{"compound": "TiAl3-type InPd₃", "space_group": "I4/mmm, No. 139", "system": "neutral vacancy on the Pd sublattice", "method": "r2SCAN with the RPA's correction", "V_Pd formation energy (RPA-corrected) [eV]": 1.26}